DFT results

ωB97M-V/C-PCM//B3LYP-D4 run on breaking of the W-O bond in a cluster model of WO3, WO2(OH)-OWO2OH, on reaction with HF in the aqueous phase, 1 further explicit water, etchant at 1 mol/L, a path on which the metal first binds the new group (remark: this method missed its lab check; the vibrations don't confirm a saddle; includes the metal's uptake of water; the metal may hold too few waters; forms with a further bridge, which can be much lower, were left out) finished: Gibbs energy of the second transition state relative to the separated reactants (W-O breaks, 25 °C) = 2.5 kJ/mol
DFT-r2SCAN run on initially bare TiN(100), then modified (N replaced by 2 O: 5.6 per nm²), recoil ejection of TiO from the surface, kick along the outward normal to the group TiO as a whole with ligands that it shared with its neighbours, which has 3 Ti-N, 2 Ti-O and 1 O-Ti bonds to the surface and whose Ti lies 1.77 Å below the highest atom, 0.71 nm² cell at 0 K finished: mean Bader charge of the N bonded to it (before the kick) = -1.69 e, mean Bader charge of the O bonded to it (before the kick) = -1.28 e, mean Bader charge of the Ti bonded to it (before the kick) = 2.13 e
r2SCAN+rVV10 on rev-vdW-DF2 geometries run on pristine m-ZrO2(001), ordered monolayer of the alcohol C4H10O (R-OH → RO* + H*, R = butyl, H* on a surface anion) (remark: not checked against measurements; the surface may rebuild to a lower form; a small difference, which magnifies errors) finished: reaction energy per added molecule (on going from 2.48 to 3.73 per nm², negative if favourable) = -2.3 eV
one-shot HSE06 on r2SCAN+rVV10 orbitals and geometries run on (0001) slab in vacuum with 7 cation layers cleaved from bulk wurtzite ZnO (space group P6_3mc), 2×2 cell, with 2 × (OH⁻ added on the positive face and H⁺ added on the negative face), doped with 2 N for O and 1 O vacancy per 36 Å² cell, dopants in the outermost cation layer at the polarization's positive face (remark: not checked against measurements) finished: solution energy (taking up NH3 and giving off H2O) = 1.054 eV per N
ωB97M-V/C-PCM//B3LYP-D4 run on attack of two HF on the Si-C bond of Si(OH)2F-CH2SiH3 (cluster model for SiC or SiCO) in water, 3 further explicit waters, etchant at 1 mol/L, its parts already together, associative path (remark: this method missed its lab check; B3LYP-D4 and ωB97M-V disagree, so the saddle may be misplaced) finished: Gibbs energy barrier at 25 °C (largest rise from the reactants or any minimum reached first) = 143.5 kJ/mol, log10 of the Eyring rate per bond in s⁻¹ (25 °C, 1 mol/L of preassociated etchant) = -12.4
rev-vdW-DF2//r2SCAN+rVV10 run on diamond(100)-(2×1), with one F on each dimer atom, etch step (*C)2(*CF)CF + HF(g) → (*C)2CF2 + *CHF (HF breaking the C-C dimer bond), 1.01 nm² cell (remark: r2SCAN+rVV10 missed its lab check on barriers) finished: activation barrier (from the adsorbed state) = 6.03 eV, transition-state energy (relative to the separated reactants) = 5.95 eV, reverse barrier = 0.34 eV, overall barrier (largest rise from any state to a later one) = 6.03 eV
DFT-r2SCAN run on HfZrO4 (#7), tantalum dopant on a hafnium site paired with interstitial oxygen, an ordered alloy, in its lowest form at each charge (remark: not checked against measurements) finished: transition level above valence band (-1/-2) = 4.19 eV, pressure coefficient of the transition level's height above the valence band (-1/-2) = 25 meV/GPa, pressure coefficient of the transition level's depth below the conduction band (-1/-2) = -12 meV/GPa
DFT-PBEsol run on OH-terminated α-cristobalite SiO2(101) with 4.9 single Si-OH groups per nm², band of the O-H stretch of OH bonded to Si (the lower in wavenumber of 2 such; 2 modes per cell) at the reacting site after the step O-HfCl3* + Me2NNH2 → O-HfCl2(NHNMe2)* + HCl (earlier: HfCl4 binds at O-H and loses Cl as HCl), 1.6 nm² cell (remark: not checked against measurements; the product may have lower forms; rough, from few k-points) finished: infrared intensity (per cell, summed over both in-plane directions) = 480 km/mol
optB88-vdW//rev-vdW-DF2 run on step WCl5* + Si* → WCl4* + SiCl* on Si-terminated tetragonal WSi2(112) at a pre-existing Si coverage of 14.5 per nm², 1.24 nm² cell (remark: the same calculation in rev-vdW-DF2 missed its lab check on clean surfaces' barriers; the barrier may be too high, as the path starts above the reactants' lowest state; the surface itself rearranges; the search may have missed a lower arrangement of the layer; the path may rise further; only an estimate, as no saddle converged; further bonds break past the saddle) finished: activation barrier from the separately adsorbed reactants = 1.62 eV
DFT-HSE06 run on nitrogen vacancy near the SiO2/GaN(1-100) interface, 6.2 Å into the GaN from interface 1, at a site bonded to 4 Ga (remark: one site in one model) finished: net spin moment (charge state +1) = 0.00 μB, shortest distance across the vacancy, Ga-Ga (charge state +1) = 3.16 Å
optB86b-vdW on r2SCAN geometries run on Ti5Si3 (#193), chromium dopant on a silicon site, rich limits set by the pure elements or spontaneous vacancies, ignoring other compounds (remark: not checked against measurements) finished: solution energy (Ti-rich, Cr from bulk Cr) = 0.93 eV, solution energy (Si-rich, Cr from bulk Cr) = 3.00 eV
ωB97M-V/C-PCM//B3LYP-D4 run on the aqueous cleavage of the Si-N bond of Si(NH2)F2-NHSiH3 (a cluster model of silicon nitride) by H3PO4 with H3O⁺, 3 further explicit waters, etchant at 1 mol/L, its parts already together, associative path (remark: this method missed its lab check) finished: Gibbs energy of the fourth intermediate relative to the separated reactants (adduct, 25 °C) = -66.2 kJ/mol, Gibbs energy of the fifth transition state relative to the separated reactants (Si-N breaks, 25 °C) = -16.2 kJ/mol, Gibbs energy of the product complex relative to the separated reactants (25 °C) = -90.0 kJ/mol
PBE0-D3(BJ)//ωB97X-D3(BJ) run on gaseous CoCp(py)⁺, quartet, cation of: (cyclopentadienyl)(pyridine)cobalt (remark: the doublet is spin-contaminated, so the true gap may differ much) finished: electronic energy of the doublet relative to the quartet = 0.52 eV
ωB97M-V//r2SCAN+rVV10 run on (111) BaF2, reaction Ba(NMe2)* + F* → Ba vacancy + BaF(NMe2)(g) at a top Ba atom (originally bonded to 7 F), 1.48 nm² cell (remark: not checked against measurements) finished: desorption energy of the etch product = 5.70 eV
ωB97M-V//ωB97X-D3(BJ) run on gas-phase dissociation Fe(CO)4(NMe3)⁻ (in loosely held pieces) → Fe(CO)4⁻ + NMe3 (remark: not checked against measurements; the double hybrid and the other functionals disagree) finished: dissociation energy at 0 K = 0.17 eV
DFT-r2SCAN run on wurtzite GaN (#186), calcium dopant on a gallium site paired with a phosphorus dopant on a nitrogen site, net spin 1 μB at charge 0 and 0 μB at charge -1 (remark: the pair isn't bound at some charges; such energies were too low in their lab check) finished: vertical emission energy if radiative (electron capture at charge 0) = 1.22 eV, vertical photoionization energy (electron release from charge -1) = 2.10 eV, vertical emission energy if radiative (hole capture at charge -1) = 0.26 eV, vertical photoionization energy (hole release from charge 0) = 1.15 eV
PBEsol on rescaled r2SCAN geometries run on Mo (Im-3m), Cl-H pair (Cl on Mo's site and interstitial H), 108-site supercell, 2.17 Å apart, sharing no host neighbours, H beside 3 Mo (remark: not checked against measurements) finished: binding energy (positive if they attract) = 0.440 eV
LAK on r2SCAN geometries run on Tl-doped 4H-SiC (P6₃mc, 3.0×10²¹ cm⁻³, 6.25% of Si sites substituted), periodic array of neutral dopants, site beside 4 C (hexagonal), at the undoped r2SCAN lattice, site symmetry 3m, no spin-orbit coupling (remark: not checked against measurements; another form is close in energy, and other methods may prefer it; its carriers are neither clearly free nor bound; the valence band edge is ill-defined) finished: computed mean energy of the lowest minority-spin impurity band in the gap (above the valence band edge) = 0.10 eV, computed bottom of the lowest minority-spin impurity band in the gap (above the valence band edge) = -0.25 eV, computed top of the lowest minority-spin impurity band in the gap (above the valence band edge) = 1.07 eV, filling of the lowest minority-spin impurity band in the gap = 85 %, share on Tl of the lowest minority-spin impurity band in the gap = 19 %, share on Tl's neighbors of the lowest minority-spin impurity band in the gap = 41 %
DFT-r2SCAN run on a-In–Ga–Zn–O with cation ratio In:Ga:Zn = 2:1:2, In atom (bonded to 4 O; 3.13 Å from the defect) at two interstitial H from a split H2 (charge 0; as one H on metal and a hydroxyl; the metals nearest to either H are Zn at 1.6 Å, In at 2.7 Å, In at 2.8 Å, Zn at 2.8 Å and In at 3.1 Å) (remark: such values missed their lab check, which had only other elements; a learned potential made the glass) finished: quadrupole coupling C_Q of ¹¹⁵In = -291 MHz, field-gradient asymmetry η = 0.41
DFT-r2SCAN run on Al3Sc (Pm-3m), free-standing 0.71 nm thick (111) film, 3 atomic layers, 300 K, current along [1-21] (remark: not checked against measurements; very sensitive to the Fermi level) finished: ballistic conductance per width = 2.48 G₀/nm, ballistic conductance per cross-sectional area = 0.272 ×10¹⁵ S/m², ratio to the bulk's ballistic conductance per area = 0.483, ratio to the bulk's conductivity (at the same constant relaxation time) = 0.176
rev-vdW-DF2 run on the reaction Mo(PF3)6* → Mo(PF3)5* + PF3* on Si-terminated tetragonal MoSi2(112) precovered with 1.2 N(CH3)2 per nm², 1.65 nm² cell (remark: this method missed its lab check on clean surfaces' barriers) finished: activation barrier from the adsorbed reactant = 1.31 eV, energy of the transition state relative to the gas-phase reactant = 0.71 eV, energy of the transition state less that on the clean surface, both relative to the gas = -0.12 eV
PBEsol on r2SCAN geometries run on Mo3Si (#223), gold dopant on a silicon site (remark: not checked against measurements) finished: solution energy (against bulk Au and bulk Si) = 1.97 eV
harmonic transition-state theory on optB88-vdW//rev-vdW-DF2 run on the reaction Al(C2H5)3I* → Al(C2H5)3* + I* on Al/Cu-terminated θ-CuAl2(101) (remark: the same calculation in rev-vdW-DF2 missed its lab check on barriers; only an estimate, as no saddle converged) finished: log10 of the forward rate constant in s⁻¹ (200 °C) = 10.9, log10 of the forward rate constant in s⁻¹ (300 °C) = 11.2, log10 of the forward rate constant in s⁻¹ (400 °C) = 11.5, log10 of the backward rate constant in s⁻¹ (300 °C, per site at unit coverages) = 8.4
r2SCAN on r2SCAN+rVV10 geometries run on bare, unpassivated NiSi(010) (space group No. 62, Pnma setting, b shortest), C atom (in C2H6N; bonded to 3 H and N; one of 2 alike) of reacted Sn(NMe2)4 (split into C6H18N3Sn (on Ni and Si) and C2H6N (on Si)), coverage 0.44 per nm² (remark: the thin slab distorts; the surface is metastable, as it has a lower form; other products may be lower) finished: Bader charge of C (ground state) = 0.28 e, Bader charge of C (with the core hole, counting its charge) = -0.81 e, adsorbate's gain of Bader electrons with the core hole (which overstates the charge transfer) = 0.42, range of the initial-state C 1s shifts over the like atoms (highest less lowest) = 0.09 eV